VO(OH) [I4/m] | DFT-r2SCAN | density 3.37 g/cm³ | cohesive energy 5.19 eV/atom; vs experimental value: VO(OH) (montroseite, Pnma): density 4 g/cm³
trigonal W2BaO7 [P-3] | r2SCAN+rVV10 | density 6.94 g/cm³ | energy above competing phases 57 meV/atom | cohesive energy 6.51 eV/atom
trigonal Hg4Hf3B4 [P-3m1] | DFT-r2SCAN | density 13.61 g/cm³ | cohesive energy 4.72 eV/atom | states at Fermi level 0.352 per eV per atom
tetragonal AuCs2 [P42/mnm] | DFT-r2SCAN | density 3.90 g/cm³ | cohesive energy 1.81 eV/atom
monoclinic VKO3 [Cm] | DFT-r2SCAN | density 3.42 g/cm³ | energy above competing phases 72 meV/atom | cohesive energy 5.27 eV/atom; vs experimental value: VKO3 (orthorhombic, Pbcm): density 2.848 g/cm³ (calculated from measured cell, X-ray density)
orthorhombic SnGaZnSb3 [Imm2] | r2SCAN+rVV10 | density 5.66 g/cm³ | energy above competing phases 32 meV/atom | cohesive energy 2.85 eV/atom | states at Fermi level 0.00 per eV per atom
YRuSi [Pnma] | DFT-r2SCAN | density 6.76 g/cm³ | cohesive energy 5.89 eV/atom | states at Fermi level 0.763 per eV per atom
tetragonal LaBa4AsS4 [I4/m] | r2SCAN+rVV10 | density 4.63 g/cm³ | energy above competing phases 53 meV/atom | cohesive energy 5.12 eV/atom
stannite SnCdCu2Se4 [I-42m] | r2SCAN+rVV10 | density 5.78 g/cm³ | energy above competing phases 9 meV/atom | cohesive energy 3.40 eV/atom | states at Fermi level 0.00 per eV per atom; vs experimental value: density 5.78 g/cm³ (tetragonal, calculated from X-ray cell)
orthorhombic HfSm2N3 [Fddd] | DFT-r2SCAN | density 10.10 g/cm³ | energy above competing phases 6 meV/atom | states at Fermi level 0.18 per eV per atom
hexagonal Sc2O2Se [P63/mmc] | r2SCAN+rVV10 | density 4.70 g/cm³ | energy above competing phases -13 meV/atom | cohesive energy 6.65 eV/atom
tetragonal AlAg11Li4 [I4/mmm] | DFT-r2SCAN | density 7.88 g/cm³ | energy above competing phases 18 meV/atom | cohesive energy 2.71 eV/atom | states at Fermi level 0.27 per eV per atom
hcp Gd [P63/mmc] | DFT-r2SCAN | density 7.68 g/cm³ | energy above competing phases 0 meV/atom | states at Fermi level 0.56 per eV per atom; vs experimental value: density 7.9 g/cm³ (hcp)
monoclinic Nb4AlYSr3SiO14 [P21] | DFT-r2SCAN | density 5.27 g/cm³ | energy above competing phases 41 meV/atom
MgHf4MoN6 [C2/m] | DFT-r2SCAN | density 11.42 g/cm³ | energy above competing phases 25 meV/atom | states at Fermi level 0.11 per eV per atom
NaHf5Ge5Sb5 [P4/nmm] | r2SCAN+rVV10 | density 9.40 g/cm³ | energy above competing phases 31 meV/atom | cohesive energy 4.84 eV/atom | states at Fermi level 0.29 per eV per atom
GaAl3Sb2As2 [Pmn21] | r2SCAN+rVV10 | density 4.39 g/cm³ | cohesive energy 3.61 eV/atom
WSi2P4 [P63/mmc] | DFT-r2SCAN | density 4.50 g/cm³ | energy above competing phases -18 meV/atom | cohesive energy 4.71 eV/atom
tetragonal Co4Mn2TaHfSb4 [I-4] | DFT-r2SCAN | density 9.47 g/cm³ | energy above competing phases 32 meV/atom | cohesive energy 4.48 eV/atom | states at Fermi level 0.30 per eV per atom
triclinic (VO)2(PO4)2·H2O [P-1] | r2SCAN+U+rVV10 | density 2.72 g/cm³
KScTe2 [R-3m] | DFT-r2SCAN | density 4.32 g/cm³ | energy above competing phases -70 meV/atom | cohesive energy 3.84 eV/atom
tetragonal MoNbSe [P4/nmm] | r2SCAN+rVV10 | density 8.08 g/cm³ | energy above competing phases 159 meV/atom | cohesive energy 5.63 eV/atom | states at Fermi level 0.67 per eV per atom
Sr4Ru7Sb8 [C2/m] | DFT-r2SCAN | density 7.54 g/cm³ | cohesive energy 4.30 eV/atom | states at Fermi level 0.364 per eV per atom
Cd2GeSiAs4 [I-42m] | DFT-r2SCAN | density 5.25 g/cm³ | energy above competing phases 83 meV/atom | cohesive energy 2.86 eV/atom | states at Fermi level 0.08 per eV per atom